Computed values

Task: estimate the B1WC result for rhombohedral Ge3S2Sn2Te3 (space group R3m, rhombohedral).
Answer: calculated band-gap energy 0.63 eV